Calculated properties

## In3Ga3S3Te2Se, 2D form
HSE06 hybrid DFT results
remark: doubtful: it includes the strain energy of another functional's geometry
mixing enthalpy ΔH_mix with respect to InGaSSe and InGaSTe in the same 2D structure: -3.014 meV atom⁻¹

## In3Ga3S3TeSe2, 2D form
HSE06 hybrid DFT results
remark: doubtful: it includes the strain energy of another functional's geometry
mixing enthalpy ΔH_mix with respect to InGaSSe and InGaSTe in the same 2D structure: -2.788 meV atom⁻¹